1. SrHfPd2 (P4/mmm, tetragonal), Hf_Pd^{0}, 32-atom supercell, referenced to the pure elements: r2SCAN-L (remark: doubtful: it includes the strain energy of another functional's geometry) defect formation enthalpy ΔHf 3.4 eV
2. 3C-gallium phosphide: HISS+SOC theoretical widest band gap in the vicinity of the Fermi level 2.534 eV, theoretical electronic gap between occupied and empty levels 2.534 eV; vs experiment: band gap = 2.3 eV (zinc-blende, indirect)